low-density amorphous structure of InGaZnO4 at 5.24 grams per cubic centimetre, Zn atom (bonded to 4 O; 2.53 Å from the defect) at interstitial H (charge +1; as a hydroxyl; nearest metals Ga at 2.4 Å, Zn at 2.5 Å, Ga at 2.7 Å, Ga at 3.4 Å and Zn at 3.5 Å) | r2SCAN meta-GGA (remark: such values missed their lab check; a learned potential made the glass; the sign means little, as η is near 1) | C_Q(⁶⁷Zn) -17.1 MHz | quadrupole asymmetry parameter η 0.98